First-principles data

r2SCAN+rVV10 shifted to the HSE06 gap gives K2PbPuS4 (space group P2/m) a refractive index at 589 nm (along b) of 2.34, a refractive index at 589 nm (at 39° from c) of 2.39 and a refractive index at 589 nm (at 21° from a) of 2.74.
r2SCAN+rVV10 predicts that Cs2Re2S5 (space group R-3c) has a calculated band gap of 1.17 eV.